We ran r2SCAN+rVV10 on the reaction O-VOCl2* + H2O + H2O → O-VOCl(OH)* + HCl + H2O (co-reactant's ligand exchange; following O-H* + VOCl3 → O-VOCl2* + HCl; the grafted V is bonded to one O of the surface) on SiO2(101) surface (α-cristobalite) bearing 4.9 OH/nm² as single silanols (1.63 nm² surface cell) and found that its length of the new V-O bond in the product is 1.73 Å. We ran r2SCAN-D4//ωB97X-D3(BJ) on the gas-phase dissociative ionization e⁻ + LaCp2(SiH3) → LaCp(SiH3)⁺ (rearranged) + Cp + 2 e⁻ (remark: not checked against measurements) and found that its thermochemical threshold energy at 0 K is 9.14 eV. When the band of the N-H stretch of hydrogen-bonded NH2 bonded to Hf and Si (one mode per cell) at the reacting site before the step N-HfCl(NH2)2* + NH3 → N-Hf(NH2)3* + HCl (earlier: HfCl4 binds at N-H and loses Cl as HCl, then NH3 replaces the grafted group's Cl with NH2, releasing HCl (twice)) on NH2/NH-terminated β-Si3N4(0001) (6.0 NH2 nm⁻², 6.0 NH nm⁻²) (cell area 1.5 nm²) is calculated with r2SCAN+rVV10 (remark: not checked against measurements), the infrared intensity (per cell, field normal to the surface) is 13 km/mol. We ran HSE06 on r2SCAN+rVV10 geometries on Si impurity replacing Hf at the 180° DW on (010) in the polar o-phase (Pca2_1) of HfO2 (tetragonal pattern not reversed, polar layers in register, biaxially strained -2% across the polar axis, charge 0, defect at (0, 0, 0) of the non-polar parent's unit cell, 52 Å² of wall per defect, wall moves with O kept in its cation tetrahedron) (remark: not checked against measurements; the wall slides freely from some places; a well on the path isn't counted) and found that its highest overall climb for the wall to pass the defect (easier direction) is 0.878 eV and its highest overall climb for the wall to pass the defect (harder direction) is 0.879 eV. When Ir/Zr(0001) (single adatom) is calculated with DFT-PBEsol, the distance to the nearest Zr atom (at the easiest hop's saddle) is 2.47 Å, the height above the clean surface's outermost atom (at the easiest hop's saddle) is 1.75 Å and the magnitude of its Hirshfeld spin moment (at the easiest hop's saddle) is 0.00 μB. When polar o-HfO2 with 12.5% of the cations replaced by Ti (ε = +2% (biaxial), (111) film, Hf28Ti4O64 SQS supercell, uniform P reversal, oxygen moving across the cation planes via a Pbcm structure) is calculated with DFT (LDA) (remark: not checked against measurements), the switching barrier is 151.1 meV per formula unit, the energy of the reversed state relative to the start, with the dopants left in place is 3.7 meV per formula unit and the spontaneous polarization (half the charge switched along c) is 72.9 μC/cm². When substitutional Sn on the Hf site neighboring substitutional Ta on the Hf site (Sn_Hf–Ta_Hf) in m-HfO2 (charge 0, spin 1/2, about C1 symmetry, nucleus: Ta with 7 O at 1.92 to 2.21 Å, part of the defect, 3.45 Å from the atom with the most spin) is calculated with DD-PBE0 on HSE06 geometries (remark: this charge is never the stable one), the net spin on the atom (in its Voronoi cell) is 0.088 electrons. When the silyl-transfer reaction ReF6 + Si2Cl6 → Re(SiCl3)F5 + SiCl3F in the gas phase is calculated with ωB97X-D3(BJ), the reaction entropy at 298 K and 1 bar is 19.7 J/(mol K) and the zero-point contribution to the reaction enthalpy is 3.6 kJ/mol. We ran B2GP-PLYP-D3(BJ)//ωB97X-D3(BJ) on the gas-phase dissociative ionization e⁻ + Y(NH2)(OiPr)2 → Y(OiPr)2 + NH2⁺ + 2 e⁻ (remark: not checked against measurements) and found that its thermochemical threshold energy at 0 K is 15.05 eV. We ran harmonic transition-state theory on optB88-vdW//rev-vdW-DF2 on bond scission in adsorbed CH2NH2 yielding CH2NH* + H* on the Ni/Si termination of NiSi(010) (Miller indices for b < a < c) (remark: the same calculation in rev-vdW-DF2 missed its lab check on barriers) and found that its log10 of the forward rate constant in s⁻¹ (200 °C) is 5.3, its log10 of the forward rate constant in s⁻¹ (300 °C) is 6.6, its log10 of the forward rate constant in s⁻¹ (400 °C) is 7.6 and its log10 of the backward rate constant in s⁻¹ (300 °C, per site at unit coverages) is 3.5. When the band of the wag of NH2 bonded to Al (the lower in wavenumber of 2 such; 2 modes per cell) at the reacting site before the step N-H* + N-Hf(NH2)3* → (N)2Hf(NH2)2* + NH3 (earlier: HfCl4 binds at N-H and loses Cl as HCl, then NH3 replaces the grafted group's Cl with NH2, releasing HCl (three times)) on saturated AlN(10-10) with one Al–NH2 bond per topmost Al and one N–H bond per topmost N (cell area 0.9 nm²) is calculated with r2SCAN+rVV10 (remark: not checked against measurements), the infrared intensity (per cell, field normal to the surface) is 2.9 km/mol. When the 48 Ga atoms in amorphous In-Ga oxide (In:Ga = 1:2) (defect-free, quenched sample 5) is calculated with r2SCAN with semicore states (remark: such values missed their lab check; a learned potential made the glass), the mean size of the quadrupole coupling C_Q of ⁷¹Ga (over all) is 17.2 MHz, the mean size of the quadrupole coupling C_Q of ⁷¹Ga (over the 21 bonded to 4 O) is 18.0 MHz and the mean size of the quadrupole coupling C_Q of ⁷¹Ga (over the 27 bonded to 5 O) is 16.5 MHz.